Task: estimate the r2SCAN+rVV10 result for a substrate-free HfO2 film 5 cation layers thick, cut parallel to the (-111) plane of the monoclinic P21/c crystal (with 4 × (O replaced by NH) on each face per 44 Å² cell) (remark: not checked against measurements).
Answer: effective coordination number (ECN) in cation layer 1 from the surface, top and bottom averaged 6.0, effective coordination number (ECN) in cation layer 2 from the surface, top and bottom averaged 6.8 and effective coordination number (ECN) in cation layer 3 from the surface, top and bottom averaged 6.7

Task: estimate the r2SCAN+rVV10 result for a free-standing (010) slab of polar orthorhombic (Pca21) ZrO2 with 6 cation layers (polar axis c, with 1 HF taken up on each face per 27 Å² cell) (remark: not checked against measurements).
Answer: effective coordination number (ECN) in cation layer 1 from the surface, top and bottom averaged 5.9, effective coordination number (ECN) in cation layer 2 from the surface, top and bottom averaged 6.8 and effective coordination number (ECN) in cation layer 3 from the surface, top and bottom averaged 6.8